Calculated properties

When amorphous Mg$_{0.6}$Al$_{0.4}$O$_{1.03}$N$_{0.11}$/GaN is calculated with dielectric-dependent PBE0 (remark: a learned potential made the glass), the theoretical energy gap of the insulator is 5.369 eV.